{"compound": "bilayer with ZrSe2 below and ZrSSe above, AbC BaC stacking, ZrSSe layered Se-Zr-S from the bottom", "system": "sites labeled bottom to top, uppercase for anions and lowercase for cations, strained to the same lattice parameter", "method": "optB86b-vdW", "remark": "not checked against measurements", "E_v vs. top-surface vacuum level [eV]": -5.676, "vacuum-aligned CBM (top-side vacuum reference) [eV]": -5.378}
{"compound": "an NbOI2-type monolayer of HfOI2", "system": "relaxed from a polar start", "method": "LDA", "remark": "not checked against measurements; it has no polar well", "E_v vs. top-surface vacuum level [eV]": -5.732, "vacuum-aligned CBM (top-side vacuum reference) [eV]": -4.728}
{"compound": "antiparallel bilayer in AbC AcB stacking made of CdI2-type ZnBr2 lying on ZrSe2", "system": "sites labeled bottom to top, uppercase for anions and lowercase for cations, strained to the same lattice parameter", "method": "rev-vdW-DF2 with spin-orbit coupling", "remark": "not checked against measurements", "valence-band maximum (VBM) at Γ vs. vacuum above the slab [eV]": -5.432, "fraction of the VBM probability density in layer 1 from the bottom [%]": 100, "fraction of the VBM probability density in layer 2 from the bottom [%]": 0.00, "CBM energy at the M point referenced to the top-surface vacuum level [eV]": -5.206, "layer 1 character of the conduction-band minimum (bottom layer = 1) [%]": 99, "layer 2 character of the conduction-band minimum (bottom layer = 1) [%]": 1}
{"compound": "single-layer α-In2Se3-structured GaInTe3 with atomic planes Te/Ga/Te/In/Te from the bottom up", "system": "reversed polarity (4-fold metal at top), cell clamped to the polar one (4-fold metal at bottom)", "method": "PBEsol with spin-orbit coupling", "remark": "not checked against measurements", "VBM with respect to the top-side vacuum level (at 0.32 of the way from Γ to M) [eV]": -4.592, "lowest conduction-band energy referred to the vacuum above (at 0.95 of the way from the zone centre to M) [eV]": -4.316}
{"compound": "a bilayer of SnSSe (S-Sn-Se from the bottom) on PtSe2 in AbC AbC stacking", "system": "sites lettered from the bottom, anions in capitals, strained to a common lattice", "method": "HSE06 on r2SCAN+rVV10 geometries", "remark": "not checked against measurements", "VBM energy at 0.33 of the way from Γ to K, with the vacuum level above the slab set to zero [eV]": -5.753, "fraction of the VBM probability density in layer 1 from the bottom [%]": 89, "fraction of the VBM probability density in layer 2 from the bottom [%]": 11, "CBM energy at the M point referenced to the top-surface vacuum level [eV]": -4.824, "layer 1 character of the conduction-band minimum (bottom layer = 1) [%]": 5, "layer 2 character of the conduction-band minimum (bottom layer = 1) [%]": 95}
{"compound": "a bilayer of α-In2Se3-type Ga2Te3 (fourfold side down) in AbBcA CaAbC stacking", "system": "sites lettered from the bottom, anions in capitals", "method": "LDA", "remark": "not checked against measurements; rough, as the gap is nearly or fully closed; a layer's own planes slip at some shifts, so it may keep its form only by symmetry", "E_v vs. top-surface vacuum level [eV]": -5.237, "vacuum-aligned CBM (top-side vacuum reference) [eV]": -5.371}
{"compound": "ZrS2/In2Te3 heterobilayer with polar α-In2Se3-type In2Te3", "system": "cells: 2×2 on √3×√3, twist: 30°, polar layer: strained to match, dipole away from ZrS2, sixfold side at the interface", "method": "r2SCAN+rVV10", "remark": "not checked against measurements", "valence band maximum relative to the vacuum above (at 0.40 of the way from Γ to K in the supercell's folded zone) [eV]": -5.808, "fraction of the VBM probability density in layer 1 from the bottom [%]": 100, "fraction of the VBM probability density in layer 2 from the bottom [%]": 0.00, "conduction-band minimum (CBM) at Γ in the folded zone, measured from the upper vacuum level [eV]": -5.313, "layer 1 character of the conduction-band minimum (bottom layer = 1) [%]": 1, "layer 2 character of the conduction-band minimum (bottom layer = 1) [%]": 99}
{"compound": "a bilayer of ZrSSe (Se-Zr-S from the bottom) on SnS2 in AbC AcB stacking", "system": "sites lettered from the bottom, anions in capitals, strained to a common lattice", "method": "rev-vdW-DF2", "remark": "not checked against measurements", "E_v vs. top-surface vacuum level [eV]": -5.943, "vacuum-aligned CBM (top-side vacuum reference) [eV]": -5.455}
{"compound": "SnSe2/In2Te3 heterobilayer with polar α-In2Se3-type In2Te3", "system": "cells: 2×2 on √3×√3, twist: 30°, polar layer: strained to match, dipole away from SnSe2, sixfold side at the interface", "method": "HSE06 on r2SCAN+rVV10 geometries", "remark": "not checked against measurements", "valence band maximum relative to the vacuum above (at 0.50 of the way from Γ to K in the supercell's folded zone) [eV]": -6.127, "fraction of the VBM probability density in layer 1 from the bottom [%]": 100, "fraction of the VBM probability density in layer 2 from the bottom [%]": 0.00, "conduction-band minimum (CBM) at Γ in the folded zone, measured from the upper vacuum level [eV]": -5.090, "layer 1 character of the conduction-band minimum (bottom layer = 1) [%]": 1, "layer 2 character of the conduction-band minimum (bottom layer = 1) [%]": 99}
{"compound": "single NbOI2-type layer of TaOFCl placed with F at the top and Cl at the bottom", "system": "energy-minimized from a polar starting model", "method": "LDA", "remark": "not checked against measurements; it has no polar well", "E_v vs. top-surface vacuum level [eV]": -6.175, "vacuum-aligned CBM (top-side vacuum reference) [eV]": -5.797}
{"compound": "a bilayer of GaSe-type Ga2SeTe (Se-Ga-Ga-Te from the bottom) on ZrSe2 in AbC BccB stacking", "system": "sites lettered from the bottom, anions in capitals, strained to a common lattice", "method": "HSE06 on r2SCAN+rVV10 geometries", "remark": "not checked against measurements", "valence-band maximum (VBM) at Γ vs. vacuum above the slab [eV]": -5.322, "fraction of the VBM probability density in layer 1 from the bottom [%]": 0.00, "fraction of the VBM probability density in layer 2 from the bottom [%]": 100, "CBM energy at the M point referenced to the top-surface vacuum level [eV]": -4.628, "layer 1 character of the conduction-band minimum (bottom layer = 1) [%]": 99, "layer 2 character of the conduction-band minimum (bottom layer = 1) [%]": 1}
{"compound": "In2SSe (GaSe structure) bilayer, AbbA CbbC, layers ordered S-In-In-Se then Se-In-In-S going up", "system": "stacking sequence read from the bottom up, capital letters denote anions", "method": "rev-vdW-DF2 with spin-orbit coupling", "remark": "not checked against measurements", "VBM energy at 0.22 of the way from Γ to K, with the vacuum level above the slab set to zero [eV]": -6.129, "fraction of the VBM probability density in layer 1 from the bottom [%]": 50, "fraction of the VBM probability density in layer 2 from the bottom [%]": 50, "zone-center conduction-band minimum (CBM) measured from the upper-surface vacuum level [eV]": -5.103, "layer 1 character of the conduction-band minimum (bottom layer = 1) [%]": 50, "layer 2 character of the conduction-band minimum (bottom layer = 1) [%]": 50}
{"compound": "bilayer of H-WSTe (S-W-Te from the bottom) on H-WSTe (Te-W-S from the bottom) in AbA CbC stacking", "system": "stacking sequence read from the bottom up, capital letters denote anions", "method": "HSE06 on r2SCAN+rVV10 geometries", "remark": "not checked against measurements", "valence-band maximum (VBM) at Γ vs. vacuum above the slab [eV]": -3.879, "fraction of the VBM probability density in layer 1 from the bottom [%]": 50, "fraction of the VBM probability density in layer 2 from the bottom [%]": 50, "conduction band edge at a fraction 0.56 of the path from Γ to K with respect to the vacuum level above the slab [eV]": -2.937, "layer 1 character of the conduction-band minimum (bottom layer = 1) [%]": 50, "layer 2 character of the conduction-band minimum (bottom layer = 1) [%]": 50}
{"compound": "stack of two WSSe monolayers with opposing dipoles (Se-W-S/S-W-Se) in the AbA BcB arrangement", "system": "ε_biaxial = +2%, registry given bottom first, anions in caps", "method": "rev-vdW-DF2 with spin-orbit coupling", "remark": "not checked against measurements", "valence-band maximum (VBM) at Γ vs. vacuum above the slab [eV]": -4.685, "fraction of the VBM probability density in layer 1 from the bottom [%]": 46, "fraction of the VBM probability density in layer 2 from the bottom [%]": 54, "K-valley conduction band edge E_c relative to the vacuum level on the upper side [eV]": -3.983, "layer 1 character of the conduction-band minimum (bottom layer = 1) [%]": 99, "layer 2 character of the conduction-band minimum (bottom layer = 1) [%]": 1}
{"compound": "NbOI2 monolayer (NbOI2 structure type)", "system": "+2% strain on the halogen-bridged axis, other lattice vector held, relaxed from a polar initial guess", "method": "HSE06 on r2SCAN+rVV10 geometries", "remark": "not checked against measurements", "valence band maximum relative to the vacuum above (at X) [eV]": -5.910, "zone-center conduction-band minimum (CBM) measured from the upper-surface vacuum level [eV]": -4.164}
{"compound": "bilayer CaI2 stacked AbC AcB with one layer rotated in plane by 180°", "system": "stacking sequence read from the bottom up, capital letters denote anions", "method": "optB86b-vdW", "remark": "not checked against measurements", "E_v vs. top-surface vacuum level [eV]": -6.739, "vacuum-aligned CBM (top-side vacuum reference) [eV]": -3.036}